Calculated properties

diamond cubic Si in Fd-3m, C on Si's site next to interstitial C, charge -1, spin 1/2, about C2v symmetry, nucleus: Si with 1 C at 1.85 Å and 3 Si at 2.34 to 2.43 Å, 2.77 Å from the atom with the most spin, mean of 2 alike by hybrid DFT (HSE06) (remark: the isotropic part lacks core polarization) -> smallest-magnitude principal value of the ²⁹Si hyperfine tensor -118 MHz, ²⁹Si A-tensor principal component of second-largest magnitude -118 MHz, ²⁹Si principal hyperfine coupling constant of largest magnitude -135 MHz
alpha-quartz silica, interstitial carbon, charge +1, spin 1/2, about C1 symmetry, nucleus: Si with 3 O at 1.58 Å and 1 C at 1.97 Å, 2.69 Å from the atom with the most spin by hybrid DFT (HSE06) (remark: a lower, rearranged state exists; the isotropic part lacks core polarization) -> smallest-magnitude principal value of the ²⁹Si hyperfine tensor -150 MHz, ²⁹Si A-tensor principal component of second-largest magnitude -150 MHz, ²⁹Si principal hyperfine coupling constant of largest magnitude -199 MHz
disilicon dinitride oxide (Si2N2O) in Cmc21, nitrogen-site vacancy neighboring interstitial hydrogen, charge -1, spin 1/2, about C1 symmetry, nucleus: Si with 1 O at 1.65 Å, 2 N at 1.75 to 1.77 Å and 1 Si at 2.52 Å, 3.11 Å from the atom with the most spin by hybrid DFT (HSE06) (remark: this charge is never the stable one; the isotropic part lacks core polarization) -> smallest-magnitude principal value of the ²⁹Si hyperfine tensor -358 MHz, ²⁹Si A-tensor principal component of second-largest magnitude -359 MHz, ²⁹Si principal hyperfine coupling constant of largest magnitude -414 MHz
4H-silicon carbide in P63mc, interstitial tungsten, 4H polytype, charge +3, spin 1/2, about Cs symmetry, nucleus: Si with 3 C at 1.75 to 1.91 Å and 1 W at 2.25 Å, 2.25 Å from the atom with the most spin by hybrid DFT (HSE06) (remark: the isotropic part lacks core polarization) -> smallest-magnitude principal value of the ²⁹Si hyperfine tensor 6.08 MHz, ²⁹Si A-tensor principal component of second-largest magnitude 6.72 MHz, ²⁹Si principal hyperfine coupling constant of largest magnitude 9.23 MHz
β-silicon nitride, interstitial iron, charge 0, spin 1, about S6 symmetry, nucleus: Si with 4 N at 1.73 to 1.74 Å, 5.76 Å from the atom with the most spin, mean of 6 alike by hybrid DFT (HSE06) (remark: the isotropic part lacks core polarization) -> smallest-magnitude principal value of the ²⁹Si hyperfine tensor 0.24 MHz, ²⁹Si A-tensor principal component of second-largest magnitude 0.46 MHz, ²⁹Si principal hyperfine coupling constant of largest magnitude 0.53 MHz
zinc-blende Si0.5Ge0.5 in F-43m, interstitial iron, an ordered alloy, charge +1, spin 3/2, about C3v symmetry, nucleus: Si with 4 Ge at 2.38 to 2.44 Å and 1 Fe at 2.50 Å, 2.5 Å from the atom with the most spin by hybrid DFT (HSE06) (remark: the isotropic part lacks core polarization) -> smallest-magnitude principal value of the ²⁹Si hyperfine tensor 4.36 MHz, ²⁹Si A-tensor principal component of second-largest magnitude 4.36 MHz, ²⁹Si principal hyperfine coupling constant of largest magnitude 7.04 MHz